Simulation summary

crystal & symmetry & theory & remark & total magnetic moment per atom [μ_B/atom] \\
\hline
NiAg2F6 & P2_1/c, no. 14 & r²SCAN & - & 0.00 \\
Mn3Ga2Al & Cmmm & r²SCAN & - & 0.00 \\
ZnNiLa2 & P2_1/m, no. 11 & r2SCAN+rVV10 & - & 0.00 \\
InYBaO4 & Pca2_1, no. 29 & HSE & - & 0.00 \\
Dy2ZnS4 & Pnma & r2SCAN+rVV10 & 4f moments left out & 0.00 \\
Rh3Th7 & P6_3mc, no. 186 & r²SCAN & - & 0.00 \\
Sr2MnCO3F5 & P2_1/c, no. 14 & r2SCAN+U & the magnetic order is undecided & 0.33 \\
AgYTe2 & P-42_1m, no. 113 & HSEsol & - & 0.00 \\
Pd2NiTe2 & Ibam, no. 72 & GGA-PBEsol & - & 0.00 \\
NbTiKO5 & Pnma, no. 62 & r2SCAN+rVV10 & - & 0.00 \\
FeLuC2 & Amm2, no. 38 & r²SCAN & the magnetic order is undecided & 0.42 \\
Na4Ni(PO4)2 & P21/c & r2SCAN+U & the magnetic order is undecided & 0.00 \\
WMo2 & Fmmm & r²SCAN & - & 0.00 \\
Si2Te & Cmcm, no. 63 & HSE & - & 0.00 \\
AuNiY2 & Amm2, no. 38 & r²SCAN & - & 0.00 \\
In2Cu2La & C2/m, no. 12 & r2SCAN+rVV10 & - & 0.00 \\
K4(C4H4O6)2·H2O & C2, no. 5 & r2SCAN+rVV10 & - & 0.00 \\
Ca2LaTaO6 & Pc & HSE & - & 0.00 \\
Pb4Hg & R-3m, no. 166 & r²SCAN & - & 0.00 \\
BiRbO2 & C2/c, no. 15 & r2SCAN+rVV10 & - & 0.00 \\
Mg2GeSiN4 & I-4, no. 82 & r²SCAN & - & 0.00 \\
ZnWO4 (zinc tungstate) & P2/c, no. 13 & r2SCANh & - & 0.00 \\
Ti2PbO6 & Pbcn, no. 60 & HSEsol & - & 0.00 \\
LaN (lanthanum nitride) & R3m, no. 160 & r²SCAN & - & 0.00 \\
InNiCe & P-62m, no. 189 & r²SCAN & the magnetic order is undecided & 0.22 \\
Cd2SnO4 & Pbam & r²SCAN & - & 0.00 \\
Sc2AgTl & Fm-3m & r2SCAN+rVV10 & - & 0.00 \\
ZnTiN2 (zinc titanium nitride) & P3m1, no. 156 & r²SCAN & - & 0.00 \\
Nb3Se5Br7 & P2_1/m, no. 11 & r2SCAN+rVV10 & - & 0.00 \\
Sn6Fe3Mn3Er & P6mm, no. 183 & r²SCAN & 4f moments left out & 0.00 \\
SnHf3O8 & P-1, no. 2 & r²SCAN & - & 0.00 \\
SnGa2ZnP4 & I-42m, no. 121 & r²SCAN & - & 0.00 \\